{"formula": "Hf3Zr2N4", "sg": "C2/m", "case": "(31-2) surface", "xc": "r2SCAN", "adsorption energy of intact H2 (r²SCAN) [eV]": -0.24}
{"formula": "PrEuRuH6", "sg": "F-43m", "case": "(111) surface", "xc": "r2SCAN", "adsorption energy of intact H2 (r²SCAN) [eV]": -0.11}
{"formula": "Cd2V2O7", "sg": "No. 12", "case": "(110) facet", "xc": "r2SCAN", "adsorption energy of intact H2 (r²SCAN) [eV]": -0.11}
{"formula": "La2O2Te", "sg": "No. 139", "case": "(103) facet", "xc": "r2SCAN", "adsorption energy of intact H2 (r²SCAN) [eV]": -0.09}
{"formula": "La2Cu2O5", "sg": "Pbam", "case": "(010) surface", "xc": "r2SCAN", "adsorption energy of intact H2 (r²SCAN) [eV]": -0.10}
{"formula": "LiSr2Ga7", "sg": "No. 115", "case": "(112) facet", "xc": "r2SCAN", "adsorption energy of intact H2 (r²SCAN) [eV]": -0.09}
{"formula": "Li2ZnGeTe4", "sg": "No. 82", "case": "(110) facet", "xc": "r2SCAN", "adsorption energy of intact H2 (r²SCAN) [eV]": -0.14}
{"formula": "Er2Cu3In5", "sg": "No. 36", "case": "(010) facet", "xc": "r2SCAN", "adsorption energy of intact H2 (r²SCAN) [eV]": -0.12}
{"formula": "alpha-Al2O3", "case": "(0001) facet", "xc": "r2SCAN", "adsorption energy of intact H2 (r²SCAN) [eV]": -0.18}
{"formula": "Hf3ZrN", "sg": "No. 8", "case": "(001) facet", "xc": "r2SCAN", "adsorption energy of intact H2 (r²SCAN) [eV]": -0.47}
{"formula": "GdNiC2", "sg": "No. 38", "case": "(100) facet", "xc": "r2SCAN", "adsorption energy of intact H2 (r²SCAN) [eV]": -0.20}
{"formula": "CaZnSi", "sg": "P-6m2", "case": "(0001) surface", "xc": "r2SCAN", "adsorption energy of intact H2 (r²SCAN) [eV]": -0.11}
{"formula": "DyCu2Ge2", "sg": "I4/mmm", "case": "(001) surface", "xc": "r2SCAN", "adsorption energy of intact H2 (r²SCAN) [eV]": -0.24}
{"formula": "Cd4TeSe3", "sg": "Pmm2", "case": "(010) surface", "xc": "r2SCAN", "adsorption energy of intact H2 (r²SCAN) [eV]": -0.06}
{"formula": "TiSb", "sg": "Fm-3m", "case": "(100) surface", "xc": "r2SCAN", "adsorption energy of intact H2 (r²SCAN) [eV]": -0.26}
{"formula": "Zr4Os2C", "sg": "No. 227", "case": "(211) facet", "xc": "r2SCAN", "adsorption energy of intact H2 (r²SCAN) [eV]": -0.41}
{"formula": "Y5Mo2O12", "sg": "No. 12", "case": "(11-2) facet", "xc": "r2SCAN", "adsorption energy of intact H2 (r²SCAN) [eV]": -0.14}
{"formula": "K3BiSe3", "sg": "No. 198", "case": "(100) facet", "xc": "r2SCAN", "adsorption energy of intact H2 (r²SCAN) [eV]": -0.06}
{"formula": "BaCa2Au4", "sg": "No. 71", "case": "(112) facet", "xc": "r2SCAN", "adsorption energy of intact H2 (r²SCAN) [eV]": -0.07}
{"formula": "BeP2", "sg": "No. 15", "case": "(11-1) facet", "xc": "r2SCAN", "adsorption energy of intact H2 (r²SCAN) [eV]": -0.18}
{"formula": "Aurivillius-phase CaBi2Nb2O9", "case": "(110) facet", "xc": "r2SCAN", "adsorption energy of intact H2 (r²SCAN) [eV]": -0.10}
{"formula": "YMgAl", "sg": "No. 189", "case": "(11-21) facet", "xc": "r2SCAN", "adsorption energy of intact H2 (r²SCAN) [eV]": -0.23}
{"formula": "Ti5Nb3", "sg": "No. 25", "case": "(001) facet", "xc": "r2SCAN", "adsorption energy of intact H2 (r²SCAN) [eV]": -0.26}
{"formula": "MgZnSe2", "sg": "R3m", "case": "(11-20) surface", "xc": "r2SCAN", "adsorption energy of intact H2 (r²SCAN) [eV]": -0.14}
{"formula": "HoCo2Ge2", "sg": "No. 139", "case": "(001) facet", "xc": "r2SCAN", "adsorption energy of intact H2 (r²SCAN) [eV]": -0.16}
{"formula": "Ca2BiF2", "sg": "No. 139", "case": "(103) facet", "xc": "r2SCAN", "adsorption energy of intact H2 (r²SCAN) [eV]": -0.08}
{"formula": "CaIrO3", "sg": "Cmcm", "case": "(130) surface", "xc": "r2SCAN", "adsorption energy of intact H2 (r²SCAN) [eV]": -0.66}
{"formula": "Nb5Te4", "sg": "No. 87", "case": "(110) facet", "xc": "r2SCAN", "adsorption energy of intact H2 (r²SCAN) [eV]": -0.32}
{"formula": "MgGeAs2", "sg": "I-42d", "case": "(102) surface", "xc": "r2SCAN", "adsorption energy of intact H2 (r²SCAN) [eV]": -0.11}
{"formula": "stannite Cu2MgSnS4", "case": "(110) facet", "xc": "r2SCAN", "adsorption energy of intact H2 (r²SCAN) [eV]": -0.16}
{"formula": "NdY3Mo8O30", "sg": "No. 1", "case": "(100) facet", "xc": "r2SCAN", "adsorption energy of intact H2 (r²SCAN) [eV]": -0.15}
{"formula": "TaFe2B2", "sg": "No. 127", "case": "(111) facet", "xc": "r2SCAN", "adsorption energy of intact H2 (r²SCAN) [eV]": -0.62}